Calculated properties

Calculations on Sc2C [R-3m] with DFT-PBEsol yield a volume of 17.3 Å³/atom.
Calculations on a neutral S vacancy (site 1 of 4) in TaNb2MoS8 [Pmm2] (24-atom cell) with r2SCAN+D3(BJ) yield a mean outward shift of the defect site's first shell of neighbours of 0.099 Å and a largest shift of a host atom of 0.383 Å.
Calculations on a 2D sheet of Sn2Te2Se [R-3m] (1 layer) with rVV10 yield a calculated band gap of 0.00 eV.
With MACE-MPA-0+D3(BJ) (machine-learned potential), we obtain for a neutral vacant hafnium site (Va(Hf)) (next to 3 Se and 3 Te) in Hf3Se4Te2 [C2/m] (27-atom cell, from the pure elements) a formation energy of 4.69 eV.
With hybrid DFT (HSE06), we obtain for a neutral Pt vacancy (site 2 of 4) in Pt4SSe2Te5 [P3m1] (36-atom cell) (remark: doubtful: the average over energy may be far from the value at the Fermi level itself, and can even change the other way) a density of states within about 0.4 eV of the Fermi level of 0.238 states/eV per atom.
Calculations on a neutral Mo-on-Rh antisite in HfZrMoRh [P4mm] (32-atom cell) with DFT (r2SCAN) yield a density of states within about 0.4 eV of the Fermi level of 0.805 states/eV per atom.
With DFT (r2SCAN), we obtain for the (100) surface of InAl4Sb5 [I-4] (14.8 Å film) (remark: doubtful: it includes the strain energy of another functional's geometry) a surface energy of 0.99 J/m2.
With AM05, we obtain for Hf2MnIr [Fm-3m] (remark: doubtful) a density of states within about 0.4 eV of the Fermi level of 0.396 states/eV per atom.
With hybrid DFT (HSE06), we obtain for the (100) surface of TaCo2Ni [I-4m2] (7.2 Å film) a density of states within about 0.2 eV of the Fermi level of 0.389 states/eV per atom, a spin polarisation near the Fermi level of 3.07 % and a largest spin moment on one atom of 1.944 μB.
With r2SCAN+SOC, we obtain for the (11-20) face of Ca2BiSb [R3m] (4.9 Å film) an electron affinity of 3.45 eV.
Calculations on MgLa2InN [P4/mmm] with hybrid DFT (HSE06) yield a density of states within about 0.4 eV of the Fermi level of 0.244 states/eV per atom.
Calculations on the (110) surface of beta-Co2As2O7 [C2/m] (5.0 Å film) with DFT-PBEsol yield a surface energy of 0.62 J/m2.
Calculations on neutral antisite cobalt on the palladium sublattice (Co(Pd)) (next to 4 Fe, 6 Ni and 2 Pd) in Fe3CoPd2Ni6 [Pm] (24-atom cell) with hybrid DFT (HSE06) (remark: doubtful: the cells may be in different spin or electronic states, so their differences needn't come from the stated change) yield a density of states within about 0.4 eV of the Fermi level of 0.187 states/eV per atom, a spin polarisation near the Fermi level of 0.46 % and a net spin moment of the cell of 36.18 μB.
Calculations on molybdenum on the zinc site (Mo(Zn)) in ZnTe (zinc telluride) [F-43m] (1 in 16) with hybrid DFT (HSE06) (remark: doubtful) yield a calculated widest gap near the Fermi level of 1.492 eV. When undoped ZnTe (cubic, F-43m) is measured, the band gap is 2.25 eV (300 K).
With PBEsol+DMFT, we obtain for ordered Zr0.5Ti0.5SiSe [P4mm] a largest lasting moment of a d shell in the paramagnet of 0.000 μB and a largest instantaneous moment of a d shell of 1.569 μB.
With r2SCAN+rVV10, we obtain for GeBi2S2Te2 [R3m] a formation energy of -0.26 eV/atom.